Computed values

The reaction O-[C4H12NSi]* + WCl5 → O-WCl4* + [C4H12NSi]Cl at a full inhibitor layer of bis(dimethylamino)dimethylsilane (bound by SiMe2(NMe2)2 + H* → SiC4H12N* + C2H7N; 2.1 per nm²), less one molecule per cell, on amorphous SiO2 with 4.1 OH per nm² (1.45 nm² cell) was studied in rev-vdW-DF2//r2SCAN+rVV10 (remark: not checked against measurements; one patch of a glass that a learned potential made; the reference layer relaxed to a lower form; the slab has a lower form), where its transition-state energy (relative to the separated reactants) equals 1.36 eV, its activation barrier (from the adsorbed state) equals 2.16 eV, its reaction energy (from the separated reactants to the adsorbed products) equals -0.31 eV and its reaction energy (from the separated reactants to the separated products) equals 0.57 eV.
Within HSE06-D3(BJ)//r2SCAN+rVV10, the reaction [C2H3O2]* + Mo(NtBu)2(NMe2)2 → NMe2* + [C2H3O2]Mo(NtBu)2(NMe2) (Mo(NtBu)2(NMe2)2 = bis(tert-butylimido)bis(dimethylamido)molybdenum) at a full inhibitor layer of acetic acid (bound by AcOH + NH2* → C2H3O2* + NH3; 4.3 per nm²), less one molecule per cell, on amorphous Si3N4 with 4.3 NH2 and 4.3 NH per nm² (1.16 nm² cell) (remark: not checked against measurements; an unconfirmed saddle; its edge-sharing tetrahedra may be unusually reactive; one patch of a glass that a learned potential made; the slab has a lower form) is found to have a transition-state energy (relative to the separated reactants) of 1.39 eV and an activation barrier (from the adsorbed state) of 2.42 eV.
Within r2SCAN+rVV10, the reaction [CHO2]* + Ru(tmm)(CO)3 → [CHO2]Ru(tmm)(CO)2* + CO (Ru(tmm)(CO)3 = tricarbonyl(trimethylenemethane)ruthenium) at a full inhibitor layer of HCOOH (bound by HCOOH → CHO2* + ½ H2; 5.6 per nm²), less one molecule per cell, on clean TiN (100) facet (surface cell area 1.78 nm²) (remark: not checked against measurements) is found to have a transition-state energy (relative to the separated reactants) of 0.93 eV, an activation barrier (from the adsorbed state) of 1.96 eV, a reaction energy (from the separated reactants to the adsorbed products) of 0.57 eV and a reaction energy (from the separated reactants to the separated products) of 1.13 eV.
Within r2SCAN+rVV10, the reaction [C4H4N]* + Mo(CO)6 → [C4H4N]Mo(CO)5* + CO at a full inhibitor layer of pyrrole (bound by pyrrole → C4H4N* + ½ H2; 4.7 per nm²), less one molecule per cell, on bare tungsten(110) (surface cell area 1.48 nm²) (remark: not checked against measurements; from a constrained structure, not a true saddle) is found to have a transition-state energy (relative to the separated reactants) of 2.61 eV and an activation barrier (from the adsorbed state) of 3.55 eV.
The reaction [C2F3O2]* + MoO2Cl2 → Cl* + [C2F3O2]MoO2Cl* at a full inhibitor layer of CF3COOH (bound by CF3COOH + OH* → C2O2F3* + H2O; 3.6 per nm²) on amorphous Al₂O₃ surface with an OH density of 7.2 nm⁻² (surface cell area 1.11 nm²) was studied in r2SCAN+rVV10 (remark: not checked against measurements; one patch of a glass that a learned potential made; the slab has a lower form), where its transition-state energy (relative to the separated reactants) equals 0.67 eV and its activation barrier (from the adsorbed state) equals 1.46 eV.
The reaction [C5H6O2]H* + HfCp(OMe)3 → [C5H6O2]Hf(C5H5)(OMe)2* + MeOH (HfCp(OMe)3 = (cyclopentadienyl)trimethoxohafnium) at a full inhibitor layer of acetylacetone (enol) (bound by Hacac → C5H7O2* + ½ H2; 2.5 per nm²) on bare Ru(0001) (1.57 nm² cell) was studied in r2SCAN+rVV10 (remark: not checked against measurements), where its transition-state energy (relative to the separated reactants) equals 0.13 eV, its activation barrier (from the adsorbed state) equals 1.03 eV, its reaction energy (from the separated reactants to the adsorbed products) equals -0.60 eV and its reaction energy (from the separated reactants to the separated products) equals -0.20 eV.
Within r2SCAN+rVV10, the reaction O-[C5H13O2Si]* + MoO2Cl2 → O-MoOCl2(O[C5H13O2Si])* at a full inhibitor layer of trimethoxy(propyl)silane (bound by Si(nPr)(OMe)3 + H* → SiC5H13O2* + CH4O; 2.5 per nm²) on amorphous HfO₂ surface with an OH density of 6.7 nm⁻² (surface cell area 1.19 nm²) (remark: not checked against measurements; an unconfirmed saddle; one patch of a glass that a learned potential made) is found to have a transition-state energy (relative to the separated reactants) of 0.60 eV and an activation barrier (from the adsorbed state) of 0.99 eV.